Computed values

crystal, symmetry, method, calculated bandgap energy [eV]
Mo4Nb7O32Re, #1, HSE06, 1.13
Hf2Sb, P63/mmc, r2SCAN, 0.00